Computed values

Formula & Symmetry & Case & Method & Remark & Result \\
\hline
hexagonal La$_2$O$_3$ & No. 164 & La-vacancy-assisted migration of La-site Be, path: the lowest for long-range travel within one plane, charge -4 & r2SCAN & the pair may not be bound; a rival form or path lies close; not checked against measurements & ΔV$_m$ (> 0 if the migration barrier rises under compression) 12.9 Å³; slope of migration energy vs. tensile biaxial strain in the (001) plane -142 meV/%; lower limit over orientations of the slope of hopping barrier versus tensile strain, uniaxial loading along [100] -144 meV/%; highest change in migration barrier per unit tensile strain over all orientations, uniaxial stress along [100] 128 meV/% \\
argutite (GeO$_2$) & - & interstitial Cr diffusion, path: the lowest for long-range travel along one line, charge +3 & PBEsol & a rival form or path lies close; not checked against measurements & ΔV$_m$ (> 0 if the migration barrier rises under compression) 1.1 Å³ \\
bcc Ta & - & Ta-vacancy-assisted migration of Ta-site Nb, path: the lowest for long-range travel & RPBE & a rival form or path lies close; the same calculation in PBEsol missed its lab check & ΔV$_m$ (> 0 if the migration barrier rises under compression) 0.7 Å³; strain derivative of the migration barrier for biaxial strain in the (110) plane (tensile positive), minimum over orientations -50 meV/%; strain derivative of the migration barrier for biaxial strain in the (110) plane (tensile positive), maximum over orientations 33 meV/%; lower limit over orientations of the slope of hopping barrier versus tensile strain, uniaxial loading along [100] -3 meV/%; highest change in migration barrier per unit tensile strain over all orientations, uniaxial stress along [100] -1 meV/% \\
cubic CaF$_2$ & - & interstitial Zn diffusion, path: the lowest for long-range travel, charge +2 & HSE06 & a rival form or path lies close; not checked against measurements & ΔV$_m$ (> 0 if the migration barrier rises under compression) 11.9 Å³; strain derivative of the migration barrier for biaxial strain in the (001) plane (tensile positive), minimum over orientations -112 meV/%; strain derivative of the migration barrier for biaxial strain in the (001) plane (tensile positive), maximum over orientations -81 meV/%; lower limit over orientations of the slope of hopping barrier versus tensile strain, uniaxial loading along [110] -51 meV/%; highest change in migration barrier per unit tensile strain over all orientations, uniaxial stress along [110] 9 meV/% \\